| formula | space group | functional | bulk elastic modulus [GPa] |
|---|---|---|---|
| IrCo3GeSi3 | R3 | GGA-PBEsol | 234 |